Calculated properties

RPBE//rev-vdW-DF2 gives transfer of the cyclic CCHCHCHCH ligand from adsorbed Ir(cyclo[CCHCHCHCH])(CO)2 to the Ir(100) surface, giving Ir(CO)2* and cyclo[CCHCHCHCH]* (remark: this method puts whole depositions too far uphill; an adsorbate's ring lies on the surface, and has nearly left its metal) a reaction energy with each species adsorbed separately of 0.31 eV.

optB88-vdW//rev-vdW-DF2 gives the reaction AlClF* → AlCl* + F* on Al-terminated NiAl(100) (remark: this method puts whole depositions too far uphill) a reaction energy with each species adsorbed separately of -0.44 eV.

RPBE//rev-vdW-DF2 gives the reaction Al(hfac)I* → AlI* + hfac* on Al/Cu-terminated η2-CuAl(001) (axes b < c < a) (hfac: hexafluoroacetylacetonate) (remark: this method puts whole depositions too far uphill) a reaction energy with each species adsorbed separately of 0.72 eV.

r2SCAN+rVV10//rev-vdW-DF2 gives C2H5* → C2H4* + H* on Rh(100) (remark: not checked against measurements) a reaction energy with each species adsorbed separately of -0.48 eV.